At the DFT-r2SCAN level, erbium at the carbon position in orthorhombic Si2CN4 (Aea2, No. 41) (remark: this charge state isn't settled) shows a nearest-neighbor Er-N distance (charge state +3) of 2.30 Å, a distance of the Er atom from the lattice site, charge +3 of 2.27 Å, a nearest-neighbor Er-N distance (charge state +2) of 2.17 Å, a distance of the Er atom from the lattice site, charge +2 of 2.44 Å, a nearest-neighbor Er-N distance (charge state +1) of 2.13 Å and a distance of the Er atom from the lattice site, charge +1 of 2.34 Å.